First-principles data

Compound, Symmetry, Functional, avg. Bader vol. (Sr) [Å^3], avg. Bader vol. (La) [Å^3], avg. Bader vol. (Ag) [Å^3]
SrLaAg10, Pmmm, r2SCAN, 20.3, 24.4, 21.2